Calculated properties

Q: What does r²SCAN-D4//ωB97X-D3(BJ) give for the gas-phase DEA pathway from ScCl$_3$(AsH$_3$) to Cl plus a ScCl$_2$(AsH$_3$)⁻ ion consisting of weakly bound subunits (remark: not checked against measurements; another form is lower in this method)?
A: The reaction threshold energy from thermochemistry at 0 K is 4.49 eV.

Q: What does PBE0-D3(BJ)//ωB97X-D3(BJ) give for dissociative electron attachment to gas-phase TaCl$_4$(NiPr$_2$) yielding Cl⁻ and TaCl$_3$(NiPr$_2$) (remark: not checked against measurements)?
A: The reaction threshold energy from thermochemistry at 0 K is 0.14 eV.

Task: estimate the B2GP-PLYP-D3(BJ)//ωB97X-D3(BJ) result for the gas-phase ion-pair formation e⁻ + CoCp(CO)(py) → Co(CO)(py)⁺ + Cp⁻ + e⁻ (py: pyridine) (remark: not checked against measurements; the double hybrid and the other functionals disagree; a ground state's spin is unsure; spin-contaminated).
Answer: reaction threshold energy from thermochemistry at 0 K 5.80 eV

Task: estimate the B2GP-PLYP-D3(BJ)//ωB97X-D3(BJ) result for the gas-phase dissociative ionization e⁻ + La(NH2)(OiPr)2 → La(NH2)(OiPr) + OiPr⁺ (rearranged) + 2 e⁻ (remark: not checked against measurements).
Answer: reaction threshold energy from thermochemistry at 0 K 10.37 eV